Relaxed structures from a DFT study of these cases:
- trimethoxy(propyl)silane adsorbed on wurtzite CoO(0001) with 5.7 bridging OH per nm² (a model of cobalt's native oxide)
- the reaction O-H* + Si(nPr)(OMe)3 → O-Si(nPr)(OMe)2* + MeOH (Si(nPr)(OMe)3 = trimethoxy(propyl)silane) on wurtzite CoO(0001) with 5.7 bridging OH per nm² (a model of cobalt's native oxide)
- the reaction Si(nPr)(OMe)3 → Si(nPr)(OMe)2* + OMe* (Si(nPr)(OMe)3 = trimethoxy(propyl)silane) on wurtzite CoO(0001) with 5.7 bridging OH per nm² (a model of cobalt's native oxide)

They can include metastable forms and reference structures, such as a clean host or a free molecule. Learned potentials proposed many of the starting structures, and made any amorphous part.

A slab (C6Co48H32O59Si), relaxed in r2SCAN+rVV10 with the first 40 atoms held:
146
Lattice="12.7368 0 0 -6.3684 11.0304 0 0 0 32.5" pbc="T T F"
H 1.754 0.906 6.001
H 8.122 0.905 6.001
H 0.161 3.662 6
H 6.529 3.664 6.001
H -1.429 6.42 6.001
H 4.937 6.42 6.001
H -3.023 9.176 6.001
H 3.343 9.178 6.001
O 1.616 0.842 6.953
O 7.983 0.842 6.953
O 4.662 0.851 7.036
O 11.029 0.853 7.035
O 0.023 3.598 6.952
O 3.07 3.609 7.035
O 6.391 3.6 6.953
O 9.437 3.61 7.036
O -1.568 6.356 6.953
O 1.477 6.366 7.036
O 4.799 6.357 6.953
O 7.845 6.368 7.035
O -3.161 9.113 6.953
O -0.115 9.124 7.035
O 3.206 9.114 6.953
O 6.253 9.126 7.036
Co -0.131 1.685 7.573
Co 6.238 1.686 7.574
Co -1.722 4.443 7.574
Co 4.645 4.444 7.574
Co -3.314 7.199 7.574
Co 3.053 7.201 7.574
Co -4.906 9.958 7.574
Co 1.46 9.959 7.574
Co 3.228 1.888 7.74
Co 9.595 1.89 7.74
Co 1.635 4.645 7.739
Co 8.002 4.647 7.74
Co 0.044 7.403 7.741
Co 6.411 7.405 7.74
Co -1.55 10.16 7.74
Co 4.818 10.162 7.739
O 6.321 1.761 9.522
O -0.052 1.9 9.531
O 4.787 4.539 9.5
O -1.617 4.602 9.535
O 3.164 7.287 9.508
O -3.239 7.391 9.522
O 1.534 10.062 9.518
O -4.873 10.187 9.53
O 3.195 1.776 9.722
O 9.493 1.912 9.675
O 1.638 4.577 9.699
O 7.949 4.665 9.691
O 0.021 7.315 9.706
O 6.371 7.407 9.692
O -1.556 10.075 9.705
O 4.727 10.141 9.667
Co 6.374 3.607 10.135
Co 4.769 6.381 10.119
Co 3.128 9.134 10.12
Co -3.273 9.245 10.118
Co 7.93 0.869 10.185
Co -1.66 6.441 10.186
Co 1.493 0.973 10.268
Co 11.096 0.984 10.263
Co 3.238 3.646 10.318
Co -0.035 3.721 10.255
Co 6.322 9.258 10.338
Co 4.8 0.877 10.408
Co 9.543 3.753 10.38
Co 1.625 6.418 10.378
Co 7.957 6.502 10.386
Co 0.025 9.149 10.398
O 6.454 3.408 12.039
O 4.845 6.188 12.024
O 3.177 8.939 12.02
O -3.355 9.358 12.044
O 8.05 0.69 12.081
O -1.759 6.461 12.111
O 11.038 0.921 12.202
O 1.431 1.051 12.243
O 0.089 3.795 12.198
O 3.352 3.62 12.29
O 9.491 3.83 12.322
O 6.214 9.276 12.318
O 4.85 0.802 12.426
O 1.683 6.414 12.368
O 7.907 6.575 12.379
O 0.063 9.06 12.405
Co -0.198 1.978 12.835
Co 5.018 4.454 12.836
Co 7.819 4.64 12.84
Co 3.391 7.223 12.82
Co -3.2 7.55 12.799
Co 4.528 10.135 12.838
Co -4.916 10.223 12.785
Co 6.573 1.68 12.879
Co 3.187 1.765 12.87
Co 1.737 4.535 12.872
Co -0.068 7.153 12.89
Co 6.187 7.389 12.852
Co -1.639 9.934 12.865
Co 1.737 9.97 12.861
Co 9.483 1.91 12.996
Co -1.574 4.678 13.031
O -1.567 2.778 14.098
O 6.393 4.773 14.245
O 7.944 2 14.282
O -0.649 5.915 14.336
O 4.766 7.486 14.257
O -2.324 8.645 14.266
O 3.136 10.219 14.268
O 2.618 1.865 14.737
H 6.28 5.571 14.775
H 4.648 8.271 14.805
O -4.392 10.336 14.756
H 2.247 0.252 14.917
H 7.798 2.733 14.89
O 2.222 4.508 14.919
H -1.744 8.159 14.864
H -3.598 9.759 14.852
H 3.017 10.975 14.855
H -0.067 5.536 15
H 1.844 6.53 15.088
H 5.448 1.901 15.451
C 11.092 2.747 15.508
C 2.313 5.738 15.673
Si 2.654 3.09 15.75
H 3.358 6.003 15.835
H 11.026 1.712 15.874
H 10.196 3.281 15.851
H -0.765 3.208 15.968
H 4.825 4.19 16.098
C 5.233 2.128 16.502
C 4.307 3.348 16.571
H 1.791 5.626 16.627
H 4.728 1.239 16.897
O 1.46 3.012 16.875
H 7.036 3.257 16.891
H 1.138 0.967 17.098
H 7.227 1.513 17.122
C 6.54 2.351 17.252
H 4.146 3.638 17.617
C 1.272 1.872 17.698
H 0.375 2.029 18.298
H 6.359 2.486 18.321
H 2.122 1.727 18.374

A slab (Co48H16O56), relaxed in r2SCAN+rVV10 with the first 40 atoms held:
120
Lattice="12.7368 0 0 -6.3684 11.0304 0 0 0 32.5" pbc="T T F"
H 1.754 0.906 6.001
H 8.122 0.905 6.001
H 0.161 3.662 6
H 6.529 3.664 6.001
H -1.429 6.42 6.001
H 4.937 6.42 6.001
H -3.023 9.176 6.001
H 3.343 9.178 6.001
O 1.616 0.842 6.953
O 7.983 0.842 6.953
O 4.662 0.851 7.036
O 11.029 0.853 7.035
O 0.023 3.598 6.952
O 3.07 3.609 7.035
O 6.391 3.6 6.953
O 9.437 3.61 7.036
O -1.568 6.356 6.953
O 1.477 6.366 7.036
O 4.799 6.357 6.953
O 7.845 6.368 7.035
O -3.161 9.113 6.953
O -0.115 9.124 7.035
O 3.206 9.114 6.953
O 6.253 9.126 7.036
Co -0.131 1.685 7.573
Co 6.238 1.686 7.574
Co -1.722 4.443 7.574
Co 4.645 4.444 7.574
Co -3.314 7.199 7.574
Co 3.053 7.201 7.574
Co -4.906 9.958 7.574
Co 1.46 9.959 7.574
Co 3.228 1.888 7.74
Co 9.595 1.89 7.74
Co 1.635 4.645 7.739
Co 8.002 4.647 7.74
Co 0.044 7.403 7.741
Co 6.411 7.405 7.74
Co -1.55 10.16 7.74
Co 4.818 10.162 7.739
O 6.347 1.807 9.529
O -0.093 1.888 9.515
O 4.717 4.552 9.508
O -1.625 4.702 9.483
O 3.161 7.318 9.515
O -3.291 7.386 9.527
O 1.57 10.086 9.523
O -4.861 10.157 9.515
O 3.235 1.763 9.698
O 9.53 1.881 9.692
O 1.635 4.575 9.69
O 7.947 4.66 9.696
O 0.073 7.338 9.705
O 6.396 7.413 9.714
O -1.543 10.073 9.707
O 4.775 10.18 9.707
Co 1.505 0.972 10.145
Co -0.07 3.736 10.129
Co 6.332 3.66 10.12
Co 4.768 6.405 10.096
Co -1.654 6.532 10.136
Co -3.261 9.241 10.136
Co 3.165 9.166 10.143
Co 7.932 0.888 10.207
Co 3.197 3.611 10.341
Co 9.583 3.756 10.281
Co 4.838 0.88 10.413
Co 11.119 0.999 10.408
Co 1.646 6.404 10.396
Co 0.056 9.173 10.4
Co 6.356 9.264 10.399
Co 7.952 6.478 10.458
O 6.29 3.635 12.045
O -0.136 3.834 12.036
O 4.874 6.242 12.007
O -1.712 6.664 12.048
O 7.983 0.72 12.125
O 1.393 1.047 12.062
O 3.256 8.97 12.053
O -3.354 9.323 12.053
O 9.693 3.85 12.211
O 3.183 3.473 12.32
O 4.93 0.813 12.412
O 11.056 1.067 12.405
O 1.735 6.308 12.394
O 0.133 9.097 12.402
O 6.303 9.298 12.408
O 7.916 6.424 12.492
Co 3.153 1.585 12.848
Co 4.756 4.48 12.752
Co -1.561 4.882 12.819
Co 3.398 7.216 12.816
Co 6.553 1.88 12.875
Co 9.347 2.004 12.889
Co -0.065 2.062 12.852
Co 1.539 4.406 12.9
Co 7.912 4.423 12.873
Co 0.021 7.206 12.88
Co 6.244 7.38 12.853
Co -3.233 7.545 12.865
Co -1.614 9.928 12.874
Co 1.796 9.998 12.883
Co 4.604 10.196 12.872
Co -4.824 10.303 12.852
O 7.911 2.783 13.918
O 2.539 0.305 14.231
O -0.605 5.9 14.231
O -2.254 8.626 14.239
O 0.904 3.104 14.254
O 4.791 7.397 14.302
O 3.202 10.238 14.287
H 1.489 2.619 14.846
O 4.99 4.85 14.768
H -0.048 5.413 14.848
H 4.981 5.853 14.834
H -1.673 8.146 14.84
H -3.251 10.846 14.826
H 4.666 8.136 14.908
H 3.144 10.951 14.931
H 5.823 4.522 15.129

A slab (C5Co48H28O58Si), relaxed in r2SCAN+rVV10 with the first 40 atoms held:
140
Lattice="12.7368 0 0 -6.3684 11.0304 0 0 0 32.5" pbc="T T F"
H 1.754 0.906 6.001
H 8.122 0.905 6.001
H 0.161 3.662 6
H 6.529 3.664 6.001
H -1.429 6.42 6.001
H 4.937 6.42 6.001
H -3.023 9.176 6.001
H 3.343 9.178 6.001
O 1.616 0.842 6.953
O 7.983 0.842 6.953
O 4.662 0.851 7.036
O 11.029 0.853 7.035
O 0.023 3.598 6.952
O 3.07 3.609 7.035
O 6.391 3.6 6.953
O 9.437 3.61 7.036
O -1.568 6.356 6.953
O 1.477 6.366 7.036
O 4.799 6.357 6.953
O 7.845 6.368 7.035
O -3.161 9.113 6.953
O -0.115 9.124 7.035
O 3.206 9.114 6.953
O 6.253 9.126 7.036
Co -0.131 1.685 7.573
Co 6.238 1.686 7.574
Co -1.722 4.443 7.574
Co 4.645 4.444 7.574
Co -3.314 7.199 7.574
Co 3.053 7.201 7.574
Co -4.906 9.958 7.574
Co 1.46 9.959 7.574
Co 3.228 1.888 7.74
Co 9.595 1.89 7.74
Co 1.635 4.645 7.739
Co 8.002 4.647 7.74
Co 0.044 7.403 7.741
Co 6.411 7.405 7.74
Co -1.55 10.16 7.74
Co 4.818 10.162 7.739
O 6.355 1.783 9.538
O -0.036 1.88 9.512
O 4.723 4.569 9.492
O -1.673 4.674 9.5
O 3.17 7.307 9.519
O -3.309 7.382 9.526
O 1.558 10.13 9.543
O -4.866 10.151 9.517
O 3.258 1.749 9.674
O 9.543 1.867 9.723
O 1.559 4.607 9.665
O 7.954 4.655 9.697
O 0.041 7.351 9.703
O 6.346 7.387 9.721
O -1.554 10.06 9.701
O 4.78 10.148 9.694
Co 6.32 3.649 10.082
Co -0.099 3.727 10.139
Co -1.676 6.519 10.125
Co -3.269 9.236 10.14
Co 3.149 9.163 10.111
Co 1.554 0.958 10.181
Co 3.154 3.625 10.229
Co 4.74 6.375 10.206
Co 7.928 0.909 10.292
Co 11.173 0.969 10.348
Co 9.553 3.742 10.336
Co 4.827 0.863 10.418
Co 1.629 6.424 10.382
Co 7.92 6.483 10.434
Co 0.044 9.183 10.401
Co 6.364 9.238 10.399
O 6.314 3.638 11.992
O -1.747 6.615 12.043
O 3.203 8.978 12.019
O 1.54 1.043 12.094
O 3.045 3.562 12.123
O -0.216 3.784 12.052
O 4.829 6.142 12.121
O -3.341 9.296 12.055
O 7.99 0.895 12.277
O 11.217 0.972 12.339
O 9.563 3.798 12.322
O 4.902 0.748 12.397
O 1.681 6.349 12.37
O 0.138 9.116 12.407
O 6.359 9.275 12.397
O 7.875 6.462 12.477
Co 9.579 1.914 12.824
Co 0.061 2.026 12.828
Co 4.714 4.35 12.8
Co 1.505 4.446 12.843
Co 7.814 4.528 12.828
Co -1.615 4.845 12.825
Co 3.352 7.229 12.845
Co 4.64 10.103 12.839
Co 6.39 1.889 12.898
Co -0.02 7.212 12.865
Co 6.182 7.371 12.918
Co -3.253 7.529 12.856
Co -1.63 9.897 12.899
Co 1.796 10.051 12.861
Co -4.776 10.311 12.883
Co 3.207 1.726 13.058
O 4.369 3.029 14.204
O 0.946 3.143 14.242
O -0.635 5.884 14.233
O 4.713 7.579 14.234
O 2.541 0.237 14.317
O 7.37 3.112 14.27
O -2.241 8.546 14.251
O 3.232 10.236 14.255
H -0.024 5.401 14.802
H -1.643 8.017 14.792
H 4.575 8.349 14.798
H 3.197 11.026 14.805
O 9.636 2.065 14.928
H 1.582 2.761 14.857
H 4.982 2.89 14.93
H -3.271 10.739 14.9
H 5.859 0.853 15.282
H 11.47 1.216 15.342
H 0.925 10.875 15.264
H -2.834 5.256 15.379
H 8.176 5.716 15.388
H -1.318 2.983 15.51
Si 8.218 2.74 15.575
C 10.865 2.058 15.683
C 6.618 0.395 15.932
C 8.993 5.296 15.988
H -1.016 9.703 16.312
O 8.643 4.012 16.496
C 7.394 1.493 16.674
H 10.65 1.949 16.748
H 9.174 5.957 16.836
C -0.435 10.44 16.87
H 8.14 1.034 17.334
H 6.713 2.036 17.341
H 0.3 9.907 17.478
H -1.115 10.96 17.549

A slab (C5Co48H28O58Si), relaxed in r2SCAN+rVV10 with the first 40 atoms held:
140
Lattice="12.7368 0 0 -6.3684 11.0304 0 0 0 32.5" pbc="T T F"
H 1.754 0.906 6.001
H 8.122 0.905 6.001
H 0.161 3.662 6
H 6.529 3.664 6.001
H -1.429 6.42 6.001
H 4.937 6.42 6.001
H -3.023 9.176 6.001
H 3.343 9.178 6.001
O 1.616 0.842 6.953
O 7.983 0.842 6.953
O 4.662 0.851 7.036
O 11.029 0.853 7.035
O 0.023 3.598 6.952
O 3.07 3.609 7.035
O 6.391 3.6 6.953
O 9.437 3.61 7.036
O -1.568 6.356 6.953
O 1.477 6.366 7.036
O 4.799 6.357 6.953
O 7.845 6.368 7.035
O -3.161 9.113 6.953
O -0.115 9.124 7.035
O 3.206 9.114 6.953
O 6.253 9.126 7.036
Co -0.131 1.685 7.573
Co 6.238 1.686 7.574
Co -1.722 4.443 7.574
Co 4.645 4.444 7.574
Co -3.314 7.199 7.574
Co 3.053 7.201 7.574
Co -4.906 9.958 7.574
Co 1.46 9.959 7.574
Co 3.228 1.888 7.74
Co 9.595 1.89 7.74
Co 1.635 4.645 7.739
Co 8.002 4.647 7.74
Co 0.044 7.403 7.741
Co 6.411 7.405 7.74
Co -1.55 10.16 7.74
Co 4.818 10.162 7.739
O 6.356 1.778 9.535
O -0.052 1.876 9.51
O 4.735 4.552 9.498
O -1.66 4.673 9.498
O 3.174 7.304 9.519
O -3.299 7.377 9.526
O -4.868 10.142 9.516
O 1.558 10.143 9.549
O 3.24 1.748 9.672
O 9.522 1.859 9.724
O 1.584 4.594 9.67
O 7.968 4.657 9.695
O 0.052 7.342 9.703
O 6.347 7.381 9.72
O -1.556 10.042 9.693
O 4.775 10.143 9.693
Co 6.344 3.638 10.087
Co -0.087 3.723 10.129
Co -1.667 6.515 10.129
Co -3.27 9.229 10.143
Co 3.142 9.161 10.113
Co 1.538 0.95 10.17
Co 4.743 6.366 10.198
Co 7.912 0.915 10.339
Co 11.153 0.966 10.345
Co 3.17 3.614 10.253
Co 9.565 3.734 10.329
Co 4.823 0.854 10.388
Co 1.639 6.414 10.383
Co 7.928 6.483 10.432
Co 0.051 9.178 10.393
Co 6.358 9.233 10.395
O 6.38 3.618 11.993
O -0.185 3.795 12.041
O -1.736 6.621 12.046
O 3.192 8.975 12.022
O 1.5 1.034 12.082
O 4.83 6.134 12.119
O -3.356 9.295 12.06
O 3.081 3.526 12.166
O 4.891 0.727 12.343
O 7.949 0.92 12.329
O 11.188 0.974 12.333
O 9.606 3.794 12.308
O 1.696 6.329 12.372
O 0.145 9.112 12.398
O 6.345 9.268 12.392
O 7.884 6.474 12.473
Co 4.763 4.327 12.735
Co 0.028 2.028 12.812
Co 7.862 4.537 12.818
Co -1.589 4.847 12.821
Co 3.357 7.225 12.844
Co 4.627 10.105 12.832
Co 9.555 1.921 12.864
Co 1.523 4.429 12.854
Co -0.003 7.212 12.858
Co 6.184 7.364 12.915
Co -3.244 7.532 12.861
Co -1.627 9.892 12.869
Co 1.79 10.067 12.861
Co -4.799 10.306 12.876
Co 3.198 1.665 13.016
Co 6.332 1.899 13.036
O 4.692 2.81 14.079
O 0.932 3.121 14.244
O -0.607 5.886 14.228
O 4.715 7.568 14.235
O -2.233 8.566 14.247
O 2.521 0.262 14.309
O 7.528 3.175 14.282
O 3.23 10.235 14.254
H 1.539 2.676 14.845
H 0.001 5.407 14.803
H -1.631 8.055 14.8
H 4.579 8.339 14.797
H 3.204 11.022 14.809
H -3.283 10.776 14.896
O 9.723 2.043 14.97
H 4.848 2.943 15.016
H 5.957 0.874 15.294
H 1.025 10.897 15.337
H 11.49 1.069 15.402
H 8.374 5.722 15.4
H -1.173 2.836 15.541
H -2.639 5.265 15.482
Si 8.329 2.777 15.604
C 10.946 1.958 15.727
C 6.702 0.435 15.972
C 9.159 5.307 16.045
H -0.938 9.749 16.363
O 8.786 4.026 16.543
C 7.456 1.556 16.7
H 10.72 1.88 16.793
H -3.444 5.974 16.897
C -0.375 10.504 16.917
H 6.758 2.119 17.331
H 8.182 1.119 17.397
H 5.29 0.009 17.561
H 0.342 9.991 17.562

A slab (C6Co48H32O59Si), relaxed in r2SCAN+rVV10 with the first 40 atoms held:
146
Lattice="12.7368 0 0 -6.3684 11.0304 0 0 0 32.5" pbc="T T F"
H 1.754 0.906 6.001
H 8.122 0.905 6.001
H 0.161 3.662 6
H 6.529 3.664 6.001
H -1.429 6.42 6.001
H 4.937 6.42 6.001
H -3.023 9.176 6.001
H 3.343 9.178 6.001
O 1.616 0.842 6.953
O 7.983 0.842 6.953
O 4.662 0.851 7.036
O 11.029 0.853 7.035
O 0.023 3.598 6.952
O 3.07 3.609 7.035
O 6.391 3.6 6.953
O 9.437 3.61 7.036
O -1.568 6.356 6.953
O 1.477 6.366 7.036
O 4.799 6.357 6.953
O 7.845 6.368 7.035
O -3.161 9.113 6.953
O -0.115 9.124 7.035
O 3.206 9.114 6.953
O 6.253 9.126 7.036
Co -0.131 1.685 7.573
Co 6.238 1.686 7.574
Co -1.722 4.443 7.574
Co 4.645 4.444 7.574
Co -3.314 7.199 7.574
Co 3.053 7.201 7.574
Co -4.906 9.958 7.574
Co 1.46 9.959 7.574
Co 3.228 1.888 7.74
Co 9.595 1.89 7.74
Co 1.635 4.645 7.739
Co 8.002 4.647 7.74
Co 0.044 7.403 7.741
Co 6.411 7.405 7.74
Co -1.55 10.16 7.74
Co 4.818 10.162 7.739
O 6.323 1.784 9.514
O -0.063 1.881 9.539
O 4.787 4.548 9.499
O -1.611 4.602 9.54
O 3.168 7.291 9.51
O -3.247 7.404 9.513
O 1.546 10.054 9.513
O -4.873 10.177 9.52
O 3.211 1.792 9.707
O 9.503 1.915 9.687
O 1.618 4.563 9.708
O 7.978 4.667 9.702
O 0.042 7.317 9.7
O 6.367 7.416 9.693
O -1.545 10.072 9.702
O 4.73 10.176 9.678
Co 7.922 0.868 10.139
Co 6.378 3.628 10.135
Co 4.771 6.385 10.134
Co -1.656 6.463 10.132
Co 3.145 9.139 10.127
Co -3.269 9.257 10.119
Co 1.511 0.969 10.237
Co 11.099 1 10.34
Co -0.04 3.692 10.277
Co 3.24 3.655 10.325
Co 6.318 9.27 10.343
Co 4.803 0.88 10.387
Co 9.56 3.75 10.397
Co 1.638 6.407 10.38
Co 7.955 6.514 10.38
Co 0.035 9.15 10.397
O 7.973 0.652 12.038
O 6.478 3.434 12.034
O 4.847 6.19 12.035
O 3.195 8.95 12.025
O -3.351 9.366 12.04
O -1.761 6.536 12.054
O 1.511 1.03 12.179
O 0.013 3.726 12.242
O 10.989 1.021 12.296
O 3.346 3.63 12.291
O 6.199 9.301 12.319
O 4.861 0.783 12.389
O 9.545 3.803 12.393
O 1.69 6.381 12.371
O 7.908 6.587 12.372
O 0.07 9.054 12.4
Co 3.387 7.227 12.83
Co -3.215 7.572 12.804
Co -4.917 10.23 12.791
Co 6.527 1.689 12.857
Co 3.213 1.755 12.858
Co 9.328 1.879 12.862
Co 1.698 4.486 12.875
Co 5.015 4.457 12.862
Co 7.834 4.665 12.851
Co -1.553 4.757 12.856
Co -0.047 7.159 12.873
Co 6.182 7.407 12.863
Co -1.635 9.931 12.862
Co 1.738 9.951 12.868
Co 4.527 10.177 12.864
Co -0.102 1.899 12.966
O 6.421 4.778 14.23
O 7.903 1.986 14.254
O -0.683 5.872 14.255
O 4.761 7.514 14.253
O -2.309 8.64 14.257
O 3.118 10.229 14.268
O 2.838 1.755 14.75
O -4.424 10.312 14.749
O -0.142 1.805 14.823
H 7.778 2.757 14.82
H 6.276 5.508 14.843
H 4.646 8.288 14.817
H 2.211 0.23 14.925
O 2.052 4.369 14.932
H -0.122 5.432 14.9
H -1.735 8.161 14.864
H -3.624 9.753 14.862
H 3.007 10.97 14.874
H 10.52 1.893 15.083
H 1.677 6.395 15.125
H -1.352 3.403 15.412
C -1.262 2.299 15.477
C 2.275 5.626 15.617
H 3.328 5.902 15.571
Si 2.721 3.004 15.727
H 5.469 1.987 15.853
O 4.206 3.627 16.081
H 11.499 2.041 16.548
C 5.273 2.818 16.542
H 6.167 3.438 16.599
H 1.962 5.538 16.661
H 0.913 0.789 16.766
H 3.394 0.433 17.061
H 0.788 3.243 17.176
C 1.737 2.706 17.284
H 5.061 2.408 17.535
C 1.448 1.234 17.608
C 2.705 0.429 17.911
H 2.261 3.177 18.125
H -3.904 10.418 18.133
H 0.777 1.181 18.472
H 3.241 0.839 18.772
